First-principles data

Crystal; Symmetry; Case; Functional; Result
monoclinic YMnO2(BO3); C2/m; -; PET-OMat, harmonic, on a structure that the potential relaxed and DFT didn't; "lowest optical phonon at Γ (negative if imaginary) by a learned potential -4 cm⁻¹; highest phonon at Γ without the LO shift by a learned potential 1234 cm⁻¹; lowest phonon among the waves that double the cell (negative if imaginary) by a learned potential 42 cm⁻¹; top of the phonon spectrum by a learned potential 1294 cm⁻¹"
orthorhombic MgV3Si2O8 (130); Cmcm; -; r2SCAN+U; surface energy 1.89 J/m2
triclinic Au2CSe; P-1; -; r2SCAN+rVV10; formation energy 0.01 eV/atom
GeSeS3; P1; -; r2SCAN+rVV10; calculated least direct gap 1.77 eV
μ-Ta6Ni7; -; -; r2SCAN; magnetic moment 0.00 μB/atom
orthorhombic WMnB; Pnma; -; r2SCAN; bulk modulus 308 GPa
tetragonal Nb2VO3; P4/mmm; -; r2SCAN; "largest atomic moment 1.30 μB; magnetisation 0.00 T; size of the spin polarisation at Fermi level 0.00 %; lead of parallel spins over the best other order -4 meV per magnetic atom"
orthorhombic AuSiTe; Pbcn; no spin; r2SCAN+rVV10; formation energy -0.12 eV/atom
tetragonal Ta6GeBi; P4/nmm; -; r2SCAN; "density 14.37 g/cm³; energy above competing phases 72 meV/atom; cohesive energy 6.83 eV/atom; states at Fermi level 0.73 per eV per atom"
rhombohedral Ni2FeOsO6; R3; -; r2SCAN+U; volume 10.2 Å³/atom
Mo2CoNiPt3; I4mm; -; r2SCAN; calculated band gap 0.00 eV
triclinic ScWAs3; P-1; -; r2SCAN+rVV10; "density 8.16 g/cm³; energy above competing phases 100 meV/atom; cohesive energy 4.96 eV/atom; states at Fermi level 0.32 per eV per atom"
orthorhombic Cs2AgO(NO3); Pca21; -; r2SCAN; "density 4.43 g/cm³; energy above competing phases 53 meV/atom; cohesive energy 3.47 eV/atom"
rhombohedral MnCoNi5Al3; R3m; -; r2SCAN; calculated band gap 0.00 eV
Rb2KZrSeClF4; Imm2; -; r2SCAN; magnetic moment 0.00 μB/atom
orthorhombic Sr3AuPO2; Pmma; -; r2SCAN; volume 21.1 Å³/atom
monoclinic Ti2RuO5; C2/c; -; r2SCAN+U; magnetic moment 0.00 μB/atom
La2BiCoTiN3; P4/nmm; -; PBEsol; formation energy -1.20 eV/atom
NiPd2Hg; P4/mmm; -; r2SCAN; volume 15.2 Å³/atom
orthorhombic Nb2MnB4 (112); Immm; -; r2SCAN; surface energy 2.53 J/m2
monoclinic Sr2TiTaO6; P21/c; -; r2SCAN+U; "density 6.53 g/cm³; energy above competing phases -20 meV/atom"
Li2InGaSe4; I-4; (110) surface; r2SCAN+rVV10; surface energy 0.56 J/m2
monoclinic GaTi2SiN5; P2/c; -; r2SCAN; volume 10.3 Å³/atom
orthorhombic MoRh2Cu; Pmc21; -; r2SCAN; volume 13.7 Å³/atom